With LDA (VWN), we obtain for FeB-type MnB a magnetic moment of 0.86 μB per atom. Experimentally, it has a saturation moment per atom of 0.915 μB (FeB type).
Calculations on YHBr2 in P6_3/mmc ((0001)-plane biaxial strain: -1.2%) with HSE06+D3 yield a calculated band gap of 4.69 eV.
With DFT-PBEsol, we obtain for ScAg3As2O8 in C2/m a calculated smallest direct gap of 1.002 eV.
Calculations on ordered Si0.5Ge0.125Sn0.375 in Pmm2 (at p = 2 GPa) with rev-vdW-DF2 yield a volume of 25.2 Å³ per atom.